Calculated properties

a-SiO2 with OH coverage of 4.1 nm⁻², C atom (in C3H8HfN; bonded to 2 H, N and C) of the adsorbed product of the step O-H* + (O)2Hf(NEtMe)2* → (O)3Hf(NEtMe)* + HNEtMe (earlier: Hf(NEtMe)4 binds at O-H and loses NEtMe as HNEtMe, then the grafted group loses NEtMe as HNEtMe to another O-H), surface concentration Γ = 0.69 nm⁻² by r2SCAN on r2SCAN+rVV10 geometries (remark: one small patch, and a learned potential made the glass; the surface is metastable, as it has a lower form; the product may have lower forms) -> net Bader charge of the carbon atom in the ground state 0.45 e, C Bader charge (core-hole state, incl. hole charge) -0.72 e, core-hole-induced increase in the adsorbate's Bader electron count (overestimates CT) 0.14